Computed values

[DFT (r2SCAN)] alpha-bismuth triborate (No. 5): magnetic moment = 0.00 μ_B/atom
[r2SCAN+U] NiMnO2F2 (Cmmm) (remark: the magnetic order is undecided): magnetic moment = 0.83 μ_B/atom
[r2SCAN+rVV10] GaCd2CuTe4 (No. 82): magnetic moment = 0.00 μ_B/atom
[r2SCAN+rVV10] CsHS3 (No. 4): magnetic moment = 0.00 μ_B/atom
[DFT (r2SCAN)] Ba8ZrNb19O36 (P4/mmm): magnetic moment = 0.00 μ_B/atom
[r2SCANh] GaAs3O6 (Cmc21): magnetic moment = 0.00 μ_B/atom
[DFT (r2SCAN)] calcium nitride (No. 164): magnetic moment = 0.00 μ_B/atom
[hybrid DFT (HSE06)] Zn2OSe (No. 122): magnetic moment = 0.00 μ_B/atom
[r2SCAN+rVV10] BaSHI (No. 186): magnetic moment = 0.00 μ_B/atom
[DFT (r2SCAN)] MgCu2SiTe3S (No. 8): magnetic moment = 0.00 μ_B/atom
[hybrid DFT (HSE06)] CdMg3S4 (No. 31): magnetic moment = 0.00 μ_B/atom
[DFT (r2SCAN)] BeCdGe2N4 (No. 82): magnetic moment = 0.00 μ_B/atom
[HSE06+D3] potassium silanide (No. 62): magnetic moment = 0.00 μ_B/atom
[r2SCAN+U] Co6P7O24 (No. 11) (remark: the magnetic order is undecided): magnetic moment = 0.00 μ_B/atom
[DFT (r2SCAN)] Sr4NiZn3 (Pmm2): magnetic moment = 0.00 μ_B/atom
[DFT (r2SCAN)] MoTa2Ti (No. 216): magnetic moment = 0.00 μ_B/atom